First-principles data

crystal & space group & case & method & result \\
\hline
orthorhombic N2SiZn & Pna2_1, No. 33 & shear strain of +1.8% between the [100] and [010] directions & PBEsol & median energy of the optical transitions 8.524 eV; energy relative to the unstrained cell 1.293 meV/atom; shear stress 2.238 GPa \\
RbScGaF7 & Immm & - & PBEsol & median energy of the optical transitions 12.50 eV; energy relative to the Amm2 order -10.96 meV/atom \\
S4SeTi & P2/m, No. 10 & - & LDA & median energy of the optical transitions 1.814 eV \\
Cu3LiTe4Zr & P-43m, No. 215 & shear strain of +3.6% between the [001] and [110] directions & LDA & median energy of the optical transitions 3.656 eV \\